Formula, Space group, Case, Functional, Remark, Surface energy σ [J/m²]
O10RuTi4(101) slab, P42/mnm, -, r²SCAN, -, 1.2
CaMg2Zn12GeF32, C2, (11-1) surface, r2SCAN+rVV10, -, 0.7
LiSbTe2(0001) slab, P-3m1, -, r2SCAN+rVV10, -, 0.4
Al2MgN4Sn(120) slab, Pmn21, -, r²SCAN, -, 2.1
HfTi4N6, Cmcm, (025) surface, r²SCAN, -, 2.1
As2Se6Zn3(100) slab, I-43m, -, r2SCAN+rVV10, may be polar, 0.7
Ca2In2O5(001) slab, Pnma, -, r²SCAN, -, 1.1
Hf2LuN2(01-15) slab, R-3m, -, r²SCAN, -, 1.6
TiVMoN3, P21/m, (101) surface, r²SCAN, -, 2.4
Be8S5Se3(010) slab, Cm, -, r²SCAN, -, 0.6
CsCa2Cl5, Cmmm, (001) surface, r2SCAN+rVV10, -, 0.4
Be8Ge15N32RuZn8(112) slab, P-4, -, r²SCAN, may be polar, 2.5